| Formula | Space group | Theory | Maximum phonon frequency [cm⁻¹] | Maximum ω_LO(Γ) [cm⁻¹] | ⟨ω_ph⟩ [cm⁻¹] | Θ_D from the first moment of the phonon DOS [K] | Maximum phonon gap [cm⁻¹] | Zero-point energy correction [meV/atom] |
|---|---|---|---|---|---|---|---|---|
| Gd2SCl4 | C2/c | r2SCAN | 319 | 319 | 159 | 305 | 14 | 29.5 |